{"compound": "hauerite (MnS2)", "space_group": "Pa-3", "system": "at 300 K", "method": "DFT-r2SCAN", "frequency below which heat is carried (50%) [cm-1]": 59, "frequency below which heat is carried (90%) [cm-1]": 154}
{"compound": "DyMoO4Cl", "space_group": "C2/m", "system": "temp. 300 K", "method": "DFT-r2SCAN", "frequency below which heat is carried in 100 nm grains (50%) [cm-1]": 52, "frequency below which heat is carried in 100 nm grains (90%) [cm-1]": 228}